Computed values

Q: What does r2SCANh give for a neutral indium-site vacancy (next to 4 P) in In3Al2P4Sb [P1, no. 1] (30-atom cell)?
A: The calculated widest band gap in the vicinity of the Fermi level is 0.962 eV, the net μ_spin per cell is 1 Bohr magnetons and the largest atomic spin magnetic moment is 0.173 Bohr magnetons.

Task: estimate the LDA result for Te substituting for Se in wurtzite CdSe [P63mc] (1 in 18).
Answer: calculated widest band gap in the vicinity of the Fermi level 0.267 eV and calculated gap between the highest occupied and lowest unoccupied levels 0.267 eV
Experimentally, undoped CdSe (hexagonal, P63mc) has a band gap of 1.74 eV.

Q: What does HSEsol give for sodium cuprate(III) [C2/m, no. 12]?
A: The calculated widest band gap in the vicinity of the Fermi level is 2.399 eV and the calculated gap between the highest occupied and lowest unoccupied levels is 2.399 eV.

Q: What does PBE+D3(BJ) give for a neutral Al vacancy (site 6 of 6) in Al6Se5S [Cm] (36-atom cell)?
A: The calculated widest band gap in the vicinity of the Fermi level is 1.403 eV and the calculated gap between the highest occupied and lowest unoccupied levels is 0.000 eV.

Task: estimate the r²SCAN result for Cd10SSe9 [P1].
Answer: calculated widest band gap in the vicinity of the Fermi level 1.111 eV and calculated gap between the highest occupied and lowest unoccupied levels 1.111 eV

Task: estimate the HSE result for a lead dopant on a gallium site (site 3 of 3) in Ga3AlAs2P2 [P1, no. 1] (1 in 12).
Answer: calculated widest band gap in the vicinity of the Fermi level 1.350 eV and calculated gap between the highest occupied and lowest unoccupied levels 0.000 eV

Task: estimate the GGA-PBEsol result for paratellurite (tellurium(IV) oxide).
Answer: calculated widest band gap in the vicinity of the Fermi level 2.727 eV and calculated gap between the highest occupied and lowest unoccupied levels 2.727 eV
In the lab, it shows an optical gap of 3.75 eV (α).

Task: estimate the LDA result for MgSc2GeO6 [P21/c, no. 14].
Answer: calculated widest band gap in the vicinity of the Fermi level 4.342 eV and calculated gap between the highest occupied and lowest unoccupied levels 4.342 eV

Task: estimate the HSE06+D3(BJ) result for a silver dopant on a zinc site in MgZnO2 [Pmn21, no. 31] (1 in 8).
Answer: calculated widest band gap in the vicinity of the Fermi level 1.855 eV, calculated gap between the highest occupied and lowest unoccupied levels 1.104 eV, net μ_spin per cell 1 Bohr magnetons and largest atomic spin magnetic moment 0.384 Bohr magnetons
Experiment gives Mg0.5Zn0.5O (alloy) a band gap of 4.5 eV (film).

Q: What does r²SCAN give for a nitrogen dopant on an oxygen site (site 5 of 5) in silicon(IV) oxide [C2, no. 5] (4.17% N)?
A: The calculated widest band gap in the vicinity of the Fermi level is 3.912 eV and the calculated gap between the highest occupied and lowest unoccupied levels is 1.671 eV.
Experimentally, undoped SiO2 (quartz, P3121) has a band gap of 9.0 eV (approximate).

Task: estimate the LAK result for a germanium dopant on a gallium site (site 1 of 3) in Ga3Al5N8 [Cm, no. 8] (1 in 6) (remark: doubtful: the cell isn't fully relaxed).
Answer: calculated widest band gap in the vicinity of the Fermi level 3.442 eV and calculated gap between the highest occupied and lowest unoccupied levels 0.000 eV

Task: estimate the PBE0 result for a neutral sulfur self-interstitial in Mo2SSe3 [P3m1, no. 156] (24-atom cell).
Answer: calculated widest band gap in the vicinity of the Fermi level 1.538 eV and calculated gap between the highest occupied and lowest unoccupied levels 1.538 eV

Q: What does GGA-PBEsol give for In2GaAlO6 [R3, no. 146]?
A: The calculated widest band gap in the vicinity of the Fermi level is 2.038 eV and the calculated gap between the highest occupied and lowest unoccupied levels is 2.038 eV.

Q: What does vdW-DF-C09 give for a selenium dopant on an iodine site in potassium iodide [Fm-3m, no. 225] (1 in 16)?
A: The calculated widest band gap in the vicinity of the Fermi level is 3.322 eV and the calculated gap between the highest occupied and lowest unoccupied levels is 0.000 eV.
In the lab, undoped KI (rocksalt, Fm-3m) shows a band gap of 6.0 eV.

Q: What does HSE06@PBE give for a chlorine dopant on a sulfur site (site 2 of 4) in Cs6ZnSnS6 [Cm, no. 8] (1 in 12)?
A: The calculated widest band gap in the vicinity of the Fermi level is 1.007 eV, the calculated gap between the highest occupied and lowest unoccupied levels is 0.944 eV, the net μ_spin per cell is 1 Bohr magnetons and the largest atomic spin magnetic moment is 0.170 Bohr magnetons.

Task: estimate the optB88-vdW result for an iodine dopant on a selenium site in ruthenium diselenide [Pnnm, no. 58] (12.5% I).
Answer: calculated widest band gap in the vicinity of the Fermi level 0.270 eV and calculated gap between the highest occupied and lowest unoccupied levels 0.000 eV
When undoped RuSe2 (Pa-3) is measured, the band gap is 0.9 eV.